Calculated properties

According to HSE, rhombohedral Cs3GaF6 (R-3) has a calculated lowest direct bandgap of 8.211 eV. At the LDA level, the tetragonal NiCu2Al(100) surface (I-4m2) (d_slab = 7.2 Å) shows an E_surf of 2.41 J/m2. According to HSE, monoclinic Ba2GeNAs (P21/m) has a calculated lowest direct bandgap of 0.708 eV. At the r²SCAN level, the tetragonal Sc2RuBi(110) surface (P4/mmm) (d_slab = 4.6 Å) shows an average DOS within approximately ±0.2 eV of the Fermi level of 0.732 states/eV per atom. At the MACE-MPA-0 (machine-learned potential) level, VNiGa (P63/mmc) (remark: without LO-TO splitting) shows a top zone-centre optical mode of 229 cm⁻¹. At the GGA-PBEsol level, the tetragonal TiCuSb(100) surface (I4/mmm) (d_slab = 11.6 Å) shows an average DOS within approximately ±0.2 eV of the Fermi level of 0.631 states/eV per atom. At the r²SCAN level, ZrNb2V3Ir2 (C2) shows a ρ of 10.74 g cm⁻³, a ⟨dNN⟩ of 2.555 angstrom, an a of 7.087 angstrom, a b-axis length of 7.077 angstrom, a cell length c of 5.019 angstrom and an interaxial angle β in the conventional cell of 90.03 °. According to OFR2, monoclinic Co3GaAl2In (C2/m) (remark: doubtful: it includes the strain energy of another functional's geometry) has a formation energy from the elements of -0.24 eV per atom. According to MVS, monoclinic Zr5Se5O3 (Cm) has an average DOS within approximately ±0.4 eV of the Fermi level of 0.301 states/eV per atom. At the r²SCAN level, monoclinic ordered Sn0.125Ge0.75Si0.125 (Cm) shows an average DOS within approximately ±0.4 eV of the Fermi level of 0.034 states/eV per atom. According to PET-MAD-S 1.6 (machine-learned potential), monoclinic Y5AgSe2S2 (C2/m) has a transverse sound velocity vt of the polycrystalline aggregate of 2.497 km s⁻¹ and a ΘD (elastic) of 290.6 K. At the r²SCAN level, the tetragonal Nb2MoZn(110) surface (P4/mmm) (d_slab = 9.2 Å) shows a calculated energy band gap of 0.00 eV. At the PET-OMat-S (machine-learned potential) level, neutral antisite Ti on the Ge sublattice (Ti_{Ge}) in orthorhombic TiGeO4 (Cmmm) (24-atom cell, chemical potentials of the pure elements) shows a defect formation enthalpy ΔHf of -3.97 eV. At the r²SCAN+SOC level, the tetragonal CoNiCu(100) surface (P4/nmm) (d_slab = 3.7 Å) shows a WF of 4.31 eV. At the GGA-PBEsol level, the (11-20) surface of ScInS2 (R-3m) (3.7 Å film) shows an E_surf of 0.51 J/m2. According to r²SCAN+rVV10, neutral antisite B on the N sublattice (B_{N}) in r-BN (R3m) (supercell size: 64 atoms, chemical potential limit: B-rich) has a defect formation enthalpy ΔHf of 4.67 eV. According to HSE, Ni2V2O7 (C2/m) has a calculated energy band gap of 3.23 eV. At the GGA-PBEsol level, a neutral Rb vacancy (V_{Rb}) in orthorhombic RbHg2InTe4 (I222) (32-atom cell, chemical potentials of the pure elements) shows a defect formation enthalpy ΔHf of 3.52 eV. According to GGA-PBEsol, Bi substituting for Ge (Bi_{Ge}) (site 1 of 5) in monoclinic Sn3Si3CGe5 (Cm) (substitution level 1/15) has a ΔE_sub of 1.26 eV. According to LDA, ZrMn2B2 (I4/mmm) has an average DOS within approximately ±0.2 eV of the Fermi level of 0.796 states/eV per atom, a spin polarization near EF of 49.59 % and a maximum local spin moment of 1.112 μB. At the TM level, the monoclinic Ag2CdSiS3Te(010) surface (Cm) (d_slab = 11.8 Å) shows a calculated lowest direct bandgap of 1.529 eV. At the r²SCAN level, the orthorhombic Y3Ni2Si2(010) surface (Immm) (d_slab = 4.1 Å) shows an average DOS within approximately ±0.2 eV of the Fermi level of 0.913 states/eV per atom. According to r²SCAN, a neutral S vacancy (V_{S}) (site 2 of 3) in monoclinic BaSbGaS4 (P21/m) (cell size N_atoms = 28) has a calculated largest eigenvalue gap in the neighborhood of the Fermi level of 1.837 eV and a calculated energy gap between occupied and unoccupied states of 1.837 eV. According to AM05, a neutral Au vacancy (V_{Au}) (site 1 of 3) in trigonal Ni3Au3InSn5 (P3m1) (cell size N_atoms = 36) has an average DOS within approximately ±0.4 eV of the Fermi level of 0.482 states/eV per atom.